compound & symmetry & case & functional & remark & result \\
\hline
InP & F-43m & Ge on In's site at the In core of the 30° Shockley partial, Burgers vector 1/6⟨112⟩, line along ⟨110⟩, glide plane (111), core structure: glide set, with its core atoms paired along the line, one defect per 16.7 Å of line & HSE06 on r2SCAN geometries & the same calculation in r2SCAN missed its lab check in Si; includes the potential of a charged line, which depends on the cell & binding energy to the dislocation (positive = attractive) at a Fermi level 0.83 eV above the VBM 0.94 eV; binding energy to the dislocation (positive = attractive) at a Fermi level 1.33 eV above the VBM 0.94 eV \\
water-solvated ZrF$_3$-NH$_2$ & - & before any attack on the bond shown by the dash & B3LYP-D4/C-PCM & - & Zr(central)–N(leaving) bond length 2.019 Å \\
ZrSiO4 & I41/amd & N on O's site next to N on O's site, charge +1, spin 1/2, about C1 symmetry, nucleus: Si with 3 O at 1.60 to 1.61 Å and 1 N at 1.78 Å, 1.78 Å from the atom with the most spin & DD-PBE0 on HSE06 geometries & a lower, rearranged state exists & local spin population from Voronoi analysis 0.011 electrons \\
amorphous In-Ga-Zn-O (In:Ga:Zn = 1:3:6) & - & Zn atom (bonded to 4 O; 3.83 Å from the defect) at an O vacancy holding one H (charge +1; as H on metal; the missing O was bonded to 2 Ga and 1 Zn; nearest metals Ga at 1.8 Å, Ga at 1.8 Å, Zn at 2.6 Å, Zn at 3.2 Å and Ga at 3.4 Å) & LAK on r2SCAN geometries & such values missed their lab check; a learned potential made the glass & nuclear quadrupole coupling constant C_Q of ⁶⁷Zn 12.2 MHz \\
oxygen vacancy (V_O) close to the interface between amorphous Hf$_{0.5}$Zr$_{0.5}$O$_2$ and amorphous SiO$_2$ & - & 1.9 Å into the amorphous Hf0.5Zr0.5O2 from interface 1, total charge +1, reaction: H in the O vacancy → the vacancy + H on a nearby anion & HSE06 + transition-state theory with a kT/h prefactor & one path at one site in one model; not checked against measurements & log10 of the ZPE-corrected forward rate constant in s⁻¹ at 125 °C -22.0; log10 of the ZPE-corrected forward rate constant in s⁻¹ at 400 °C -7.5 \\
α-cristobalite SiO2(101) with 4.9 single silanols per nm² & - & band of the O-H stretch of hydrogen-bonded OH bonded to Al and Si (one mode per cell) at the reacting site after the step O-SiMe3* + AlCl3 → O-AlCl2* + SiMe3Cl (earlier: SiMe3(NMe2) binds at O-H and loses NMe2 as HNMe2), 1.6 nm² cell & PBEsol & not checked against measurements; the product may have lower forms & integrated IR absorption intensity per cell, polarised along the surface normal 0.0 km/mol \\
vitreous Na$_2$Si$_2$O$_5$ & - & one He atom & transition-state theory on PBE0-D3(BJ) on r2SCAN+rVV10 geometries & not checked against measurements; a learned potential made the glass; uncertain by an order of magnitude or more; a real film may be far more permeable; in some cells the top is approximate, as no saddle converged & log10 P (P in mol m⁻¹ s⁻¹ Pa⁻¹, dilute gas, 25 °C, median of 5 cells) -22.8; log10 P (P in mol m⁻¹ s⁻¹ Pa⁻¹, dilute gas, 200 °C, median of 5 cells) -19.1; log10 P (P in mol m⁻¹ s⁻¹ Pa⁻¹, dilute gas, 400 °C, median of 5 cells) -17.1 \\
In-Zn-O in the amorphous phase (In:Zn at. ratio 1:5) & - & Zn atom (bonded to 4 O; 1.98 Å from the defect) at an O vacancy (charge 0; the missing O was bonded to 2 In and 2 Zn; nearest metals In at 1.5 Å, Zn at 2.0 Å, In at 2.5 Å, Zn at 2.5 Å and Zn at 3.3 Å) & r2SCAN & such values missed their lab check; a learned potential made the glass; includes a lasting rearrangement of the glass & nuclear quadrupole coupling constant C_Q of ⁶⁷Zn 16.8 MHz; asymmetry η$_Q$ of the quadrupole coupling tensor 0.70 \\